{"compound": "gas-phase dissociation SnCl2(OiPr)⁻ → SnCl2 + OiPr⁻", "method": "ωB97M-V//ωB97X-D3(BJ)", "remark": "not checked against measurements", "dissociation energy at 0 K [eV]": 3.51}